Simulation summary

[HSE06 at r2SCAN's lattice] tetragonal hafnium silicate (I41/amd), P-Si pair (P_{Si}–Si_{Hf}), C1-symmetric defect with net charge -1: mean P–O distance (defect P to 4 O neighbours) = 1.535 angstrom
[HSE06] tetragonal ordered AlSb0.5As0.5 (P-4m2), Pd dopant on an Al site (Pd_{Al}), ordered alloy (remark: spin-orbit coupling matters here, and is left out; less sure for a partly filled d or f shell): (0/1+) level relative to the valence band maximum = 0.26 eV, (0/1+) level's depth below the conduction band minimum = 1.08 eV, (1-/0) level relative to the valence band maximum = 0.73 eV, (1-/0) level's depth below the conduction band minimum = 0.61 eV
[LDA on r2SCAN+rVV10 geometries] Pt(111)/wz-Al0.67Sc0.33N(0001)/Pt(111) heterostructure under short-circuit conditions, 8-cation-plane film, zigzag-chain ordered alloy, fcc Pt electrodes strained in-plane to match the film, sharp interfaces, single domain, Al monolayer in place of the interfacial Pt plane of the top electrode, P directed away from the top interface (remark: not checked against measurements; an electrode reconstructed): out-of-plane electric field E_film (negative if opposed to the polarization P) = 0.3 MV/cm
[r2SCAN+rVV10] bare Ir(111), band of the C-C stretch of CH3 bonded to C (2 modes per cell) at the reacting site after the step ZnEt2 → ZnEt* + Et*, 1.0 nm² cell (remark: noisy force constants; the product may have lower forms): bond-projected interatomic force constant in Cartesian coordinates = 18.5 eV/Å²
[LDA on r2SCAN+rVV10 geometries] W/o-Hf0.5Zr0.5O2/W stack in short circuit ((001)-oriented Pca2_1 film, (110)-oriented metal), 8 cation planes thick, ordered alloy, bcc W strained to fit the film, abrupt single-domain model, polarization counted from cubic fluorite, with V in place of all the outermost cations and 1/2 O added for each outermost cation at its top interface (remark: not checked against measurements; an energy is sensitive to spin): [E(P↑) − E(P↓)]/A = -0.87 J m-2
[RPBE//r2SCAN+rVV10] hydroxylated α-cristobalite SiO2(101) (4.9 OH/nm², single silanols), etch step (*CH2)SiF(CH3)2 + HF(g) + NH3(g) → *CH3 + NH3(g) + SiF2(CH3)2(g) (HF breaking the last Si-C back bond, with NH3 as the proton's relay), cell area 1.63 nm² (remark: not checked against measurements; a proton is already shared or passed in the adsorbed state): coadsorption energy E_coads of both reactant molecules (negative = bound) = -0.88 eV
[RPBE//rev-vdW-DF2] hydrogen transfer from cyclo[CH2CH2CH2CH2CH]* to the mixed Al–Cu-terminated η2-CuAl(001) surface (axes b < c < a), giving cyclo[CH2CH2CH2CHCH]* + H* (remark: not checked against measurements): ΔE of reaction with adsorbates at infinite separation = 0.28 eV
[HSE06] zinc-blende gallium arsenide, Sn dopant on an As site (Sn_{As}), charge 0, spin 1/2, about C1 symmetry, nucleus: As with 4 Ga at 2.45 to 2.48 Å, 3.98 Å from the atom with the most spin (remark: probably depends on the cell's size; sensitive to the k-mesh; the isotropic part lacks core polarization; in a test radical the isotropic part was over 25% off the all-electron value): A_iso(⁷⁵As) = 20.7 MHz, ⁷⁵As anisotropic hyperfine constant b (A∥ = a + 2b) = 20.6 MHz
[HSE06] hexagonal lanthanum oxide (P-3m1), Cu dopant on a La site (Cu_{La}), μ_tot(q = +2) = 2 μB, μ_tot(q = +1) = 1 μB (remark: it has rearranged away from the named sites; the same atoms are lower as another defect; the host itself traps this carrier about as well): (1+/2+) level relative to the valence band maximum = 0.52 eV, (1+/2+) level's depth below the conduction band minimum = 4.72 eV
[HSE06] vacant O site near the interface of SiO2 on both polar faces of Al0.25Ga0.75N, 2.6 Å into the a-SiO2 layer from interface 1 with the (0001) metal face of Al0.25Ga0.75N, bonded to 2 Si (remark: one site in one model; a metastable level; this method missed its lab check): thermodynamic charge transition level ε(+2/+1) referenced to the Al0.25Ga0.75N valence band maximum = 1.84 eV, CTL (+2/+1) depth below the Al0.25Ga0.75N CBM = 1.87 eV, trap energy ET − EV for the +2/+1 transition, with respect to the a-SiO2 valence band = 2.85 eV, EC − Et (+2/+1, a-SiO2) = 4.62 eV, thermodynamic charge transition level ε(+1/0) referenced to the Al0.25Ga0.75N valence band maximum = 0.87 eV, CTL (+1/0) depth below the Al0.25Ga0.75N CBM = 2.85 eV
[PBEsol ΔSCF on r2SCAN+rVV10 geometries] GaN(10-10) slab with each top Ga terminated by a single NH2 and each top N by a single H, O atom (in CO; bonded to C; accepting an H bond from N) of reacted CO (turned into CH2NO (with NH2 from the slab, on Ga)), surface coverage 1.01 nm⁻² (remark: its lab check passed, but had no case like this; other products may be lower): O 1s BE (vs. E_vac of the adsorbate-free surface, one-point calibration to experiment) = 535.43 eV
[harmonic transition-state theory on RPBE//rev-vdW-DF2] reaction Rh(hfac)(CO)2* → Rh(hfac)(CO)* + CO* on Rh(211) precovered with 5.6 CO per nm², 1.78 nm² cell, hfac: hexafluoroacetylacetonate (remark: may be too fast, as any rise to the separated fragments isn't counted): log10 γ (reaction probability per gas-phase collision with the surface, no blocking by the layer, 300 °C) = -24.0
[r2SCAN-D4//rev-vdW-DF2] solid Cr(C6H5Cl)(CO)3 (C6H5Cl has SMILES Clc1ccccc1), crystal of discrete molecules, P212121, 4 f.u. per primitive cell (remark: the same calculation in rev-vdW-DF2 missed its lab check on differences between like compounds; melting and decomposition are ignored; this method overstates metal-organics' vapor pressures, on average over tenfold): vapour pressure at 25 °C expressed as log₁₀(p/Pa) = -1.3, vapour pressure at 50 °C expressed as log₁₀(p/Pa) = 0.0, vapour pressure at 100 °C expressed as log₁₀(p/Pa) = 2.1, vapour pressure at 150 °C expressed as log₁₀(p/Pa) = 3.8, T_sub(P_vap = 1 Torr) = 373 K
[HSE06] wurtzite AlN (P63mc), Ge on Al's site next to a vacancy of N, net spin 1 μB at charge -1 and 0 μB at charge -2, in a metastable form at charge -1 (remark: one charge is never the lowest (negative U)): (2-/1-) level relative to the valence band maximum = 4.18 eV, (2-/1-) level's depth below the conduction band minimum = 1.41 eV
[r2SCAN] cubic platinum dialuminide (Fm-3m), fluorite structure, [111] tension at a constant hydrostatic pressure of 4 GPa, other stress components relaxed, stress and strain relative to the hydrostatic state (remark: past the first instability in r2SCAN): d_min(Pt–Al) at peak stress (neighbor pairs of the unstrained lattice) = 2.51 angstrom, maximum Pt–Al bond length at peak stress (bonds as defined in the unstrained crystal) = 3.24 angstrom, min. Al-Al distance at max. stress (neighbors defined at zero strain) = 2.92 angstrom, longest Al–Al bond length at peak stress (bonds as defined in the unstrained crystal) = 3.35 angstrom
[rev-vdW-DF2//r2SCAN+rVV10] otherwise H-covered Si(110), reaction Si2H6(g) → SiH3* + SiH3* (dissociative adsorption) at two top atoms that face each other across a trough (bare Si and bare Si), 1.25 nm² cell (remark: not checked against measurements): precursor-state adsorption energy before reaction (negative = bound) = -0.29 eV, ΔE_rxn from the separated reactants to the product = -2.37 eV